First-principles data

When interstitial hydrogen in low-density amorphous InGaZnO4 (5.24 g/cm³) (168-atom model no. 3, EF = E_CBM, chemical potential from ½H2) is calculated with HSE (remark: a learned potential made the glass; not checked against measurements), the formation energy at the most stable site (charge +1) is -1.18 eV, the formation energy at the most stable site (charge -1, counting only the hydride at -1) is 0.19 eV and the formation energy at the most stable site (charge -1, as a hydroxyl beside two trapped electrons) is -0.74 eV. We ran LAK + Boltzmann transport on fcc Ir(111) with an ordered adlayer of one H atom per primitive surface cell (primitive surface cell) (remark: the same calculation in r2SCAN missed its lab check; the layer's order was imposed; the layer has no moiré or disorder to scatter from) and found that its diffuseness 1 - p of electron scattering (share of drift momentum lost, 0 if specular) is 0.431 and its added resistivity times thickness per surface of a thick film is 2.55 μΩ cm nm.